r²SCAN predicts that a Ga atom (bonded to 5 O at 1.87 to 1.97 Å) in Ga-Zn-O in the amorphous phase (Ga:Zn at. ratio 5:1) (quenched structure 6, no defects) (remark: such values missed their lab check; a learned potential made the glass) has a C_Q (e²qQ/h) of ⁷¹Ga of 12.2 MHz and a η (EFG) of 0.51.
HSE06 on r2SCAN geometries predicts that a Ga atom (bonded to 4 O; 2.44 Å from the defect) at interstitial H (charge -1; as a hydroxyl; nearest metals Ga at 2.4 Å, In at 2.7 Å, Ga at 3.0 Å, Ga at 3.3 Å and Ga at 3.4 Å) in amorphous In-Ga-Zn oxide (In:Ga:Zn = 1:4:1) (remark: such values missed their lab check; a learned potential made the glass; metals trap two of the electrons, and in HSE06 such forms are almost never as stable as charge +1; includes a lasting rearrangement of the glass; the sign means little, as η is near 1) has a C_Q (e²qQ/h) of ⁷¹Ga of 14.2 MHz.